DFT results

ωB97X-D3(BJ) run on reaction of RhCl3 with HI to form RhCl2I and HCl in the gas phase (remark: a ground state's spin is unsure) finished: reaction entropy at 298 K and 1 bar = 10.5 J/(mol K), zero-point contribution to the reaction enthalpy = 1.8 kJ/mol
ωB97X-D3(BJ) run on reaction of SiHCl3 with CH3OH to form SiHCl2OCH3 and HCl in the gas phase finished: reaction entropy at 298 K and 1 bar = -11.2 J/(mol K), zero-point contribution to the reaction enthalpy = -8.6 kJ/mol
ωB97X-D3(BJ) run on the gas-phase abstraction NbH3Cp2 + OH → NbH2Cp2 + H2O finished: reaction entropy at 298 K and 1 bar = 14.3 J/(mol K), zero-point contribution to the reaction enthalpy = 7.6 kJ/mol
ωB97X-D3(BJ) run on gas-phase oxidative addition Rh(acac)(cod) + HI → RhH(acac)(cod)I, acac: acetylacetonate, cod: 1,5-cyclooctadiene finished: reaction entropy at 298 K and 1 bar = -153.4 J/(mol K), zero-point contribution to the reaction enthalpy = 14.8 kJ/mol
ωB97X-D3(BJ) run on reaction of SiH2I2 with HCOOH to form SiHI2OCHO and H2 in the gas phase finished: reaction entropy at 298 K and 1 bar = -47.6 J/(mol K), zero-point contribution to the reaction enthalpy = -19.1 kJ/mol
ωB97X-D3(BJ) run on the gas-phase reaction MoCl5 + SiH3NHSiH3 → Mo(N(SiH3)2)Cl4 + HCl, second reactant: a molecular model of an imide bridge; surface modeled: silicon nitride finished: reaction entropy at 298 K and 1 bar = -50.8 J/(mol K), zero-point contribution to the reaction enthalpy = -7.9 kJ/mol
ωB97X-D3(BJ) run on metathesis reaction TaCl5 + AlH3 → TaHCl4 + AlH2Cl in the gas phase finished: reaction entropy at 298 K and 1 bar = 28.4 J/(mol K), zero-point contribution to the reaction enthalpy = 6.3 kJ/mol
ωB97X-D3(BJ) run on gas-phase reaction NH3 + Si(OH)3(Si(OH)3) → SiH(OH)3 + Si(OH)3(NH2), second reactant: a molecular model of an oxygen vacancy, which is an Si-Si bond; surface modeled: silica finished: reaction entropy at 298 K and 1 bar = 35.2 J/(mol K), zero-point contribution to the reaction enthalpy = -1.8 kJ/mol